Simulation summary

RPBE//rev-vdW-DF2 gives C–H bond scission in adsorbed ethylcyclopentadienyl to give cyclo[C(CH2CH3)CCHCHCH]* + H* on Ru(10-15) an activation energy (E_a) relative to the adsorbed reactant state of 0.92 eV.
rev-vdW-DF2 predicts that CCCC* → CCC* + C* on Mo(321) (remark: this method missed its lab check; the saddle has no imaginary mode on a rigid slab) has an activation energy (E_a) relative to the adsorbed reactant state of 1.04 eV.
RPBE//rev-vdW-DF2 predicts that the reaction Ir(cyclo[CCH2CH2CHCHCH2CH2CH])(MeCp)* → Ir(MeCp)* + cyclo[CCH2CH2CHCHCH2CH2CH]* on Ir(111) (remark: only an estimate, as no saddle converged) has an activation energy (E_a) relative to the adsorbed reactant state of 1.53 eV.
rev-vdW-DF2 predicts that the surface reaction CCHCHCHCHC_ads → CCHCHCCHC_ads + H_ads on single-crystal Rh(111) (remark: this method missed its lab check) has an activation energy (E_a) relative to the adsorbed reactant state of 0.88 eV.
r2SCAN+rVV10//rev-vdW-DF2 predicts that the reaction Pt(CH2)(CH3)* → Pt(CH3)* + CH2* on Si-terminated PtSi(011) (axes b < a < c) (remark: the same calculation in rev-vdW-DF2 missed its lab check) has an activation energy (E_a) relative to the adsorbed reactant state of 0.44 eV.
optB88-vdW//rev-vdW-DF2 gives N(CH3)2(ads) → CH3NCH2(ads) + H(ads) on TiSi2(111) (C54 phase, Si termination, Si precoverage 8.8 nm⁻²) (supercell area of 1.36 nm²) (remark: the same calculation in rev-vdW-DF2 missed its lab check on clean surfaces' barriers) an activation energy (E_a) relative to the adsorbed reactant state of 1.42 eV, an E_TS − E(separately adsorbed products) of 0.99 eV and a TS energy shift, covered minus clean surface, gas-referenced of 0.23 eV.